DFT results

Crystal, Symmetry, Method, PBEsol volume at 300 K including vibrational effects [A^3/atom]
Ba2LaIn4B4N4, No. 187, "PBEsol, at 300 K with vibrations", 20.66